{"formula": "monoclinic NiPd2Pt", "sg": "C2/m", "xc": "r2SCAN", "absorption of a small sphere in water (400 to 700 nm) [μm²/μm³]": 14, "absorption of a small sphere in water (700 to 1350 nm) [μm²/μm³]": 3.0}
{"formula": "orthorhombic Sr3Zn2In3", "sg": "Cmcm", "xc": "r2SCAN", "colour CIELAB (L*)": 80, "colour CIELAB (a*)": -1, "colour CIELAB (b*)": 6, "colour CIELAB (C*)": 6}
{"formula": "tetragonal Sr4Ca4Mg", "sg": "I4/mmm", "xc": "r2SCAN", "bulk modulus [GPa]": 15}
{"formula": "trigonal Rb3AgMn2Br9", "sg": "P-3m1", "xc": "r²SCAN+U+rVV10", "site moments (Ag) [μB]": -0.16, "site moments (Mn) [μB]": 4.39}